Computed values

inward carbon diffusion at WSi2(112) (tetragonal phase, Si-terminated), 1.2 C atoms/nm², from the lowest-energy site within 2.15 Å below the surface to the lowest-energy site at a depth of 2.15–4.3 Å
functional: r²SCAN+rVV10 on rescaled rev-vdW-DF2 geometries
remark: not checked against measurements; the saddle leads to a state with a displaced host atom
overall energy barrier without zero-point correction: 1.69 eV

fluorinated beta-Ga2O3(010), 11.6 F/nm², ligand transfer F* + Al(CH3)3 → CH3* + AlF(CH3)2, which hands CH3 to a top Ga atom (originally bonded to 3 F and 2 O; already with 2 CH3 in place of as many F; already 2.8 Å from its original site), surface area of 1.37 nm² per cell
functional: r²SCAN+rVV10
remark: this method missed its lab check on barriers; a barrierless path may exist; a higher saddle may lie on the way; a lower path may exist; a surface atom is also pulled from its site; other bonds change too; the surface is metastable, as it has a lower form
highest overall barrier between any state and a later state, with the desorption step counted: 1.41 eV

hydrogen ingress at the (0001) face of ruthenium, 1.7 H atoms/nm², from the lowest-energy site within 2.15 Å below the surface to the lowest-energy site at a depth of 2.15–4.3 Å
functional: BEEF-vdW on rescaled rev-vdW-DF2 geometries
overall energy barrier without zero-point correction: 0.58 eV

Si(111), with one H on each top Si atom, etch step (*Si)SiF3 + F(g) → *Si• + SiF4(g) (F• breaking the last Si-Si back bond; once the site has reacted with 2 HF), 1.15 nm² cell
functional: RPBE//r²SCAN+rVV10
remark: r2SCAN+rVV10 missed its lab check on barriers; its electronic state is in doubt; no saddle was found; semilocal DFT tends to lower or remove radicals' barriers
highest overall barrier between any state and a later state, with the desorption step counted: 0.00 eV

H diffusion toward the bulk at the Si-terminated CoSi2(111) surface, 2.0 H/nm², most stable surface site → most stable subsurface site within the top 2.58 Å
functional: rev-vdW-DF2
remark: not checked against measurements; the thin clean slab is slightly more stable with its upper planes slid
overall energy barrier without zero-point correction: 1.29 eV
ZPE correction to E_a: -0.02 eV
attempt frequency ν_0 (T = 300 °C): 8e+12 s⁻¹

outward diffusion of O at the Nb(110) surface, 1.6 O atoms/nm², from its most stable site 2.15 to 4.3 Å deep to that up to 2.15 Å deep
functional: rev-vdW-DF2
overall energy barrier without zero-point correction: 1.51 eV
ZPE correction to E_a: -0.02 eV
attempt frequency ν_0 (T = 300 °C): 6.4e+12 s⁻¹

hydroxylated α-cristobalite SiO2(101) with 4.9 single silanols per nm², reaction O-SiH2(NHtBu)* + H → O-SiH2* + tBuNH2 (ligand's removal by a hydrogen atom; following O-H* + SiH2(NHtBu)2 → O-SiH2(NHtBu)* + tBuNH2; the grafted Si is bonded to one O of the surface), A = 1.63 nm² per surface cell
functional: HSE06-D3(BJ)//r²SCAN+rVV10 with a CCSD(T) cluster correction
remark: not checked against measurements; the saddle covers only part of the step
energetic span δE, max(E_j − E_i) with state j after state i, desorption included: 0.65 eV

near-surface diffusion of H deeper into Co/Si-terminated CoSi(100), 10.3 hydrogen adatoms per square nanometer (8 per cell), all left on the surface but the most weakly bound, which moves from its best surface site to its best buried site no deeper than 2.15 Å
functional: r²SCAN+rVV10 on rescaled rev-vdW-DF2 geometries
remark: not checked against measurements; the slab may have a lower magnetic state; metastable, as a structure with two adatoms bonded lies lower
overall energy barrier without zero-point correction: 1.10 eV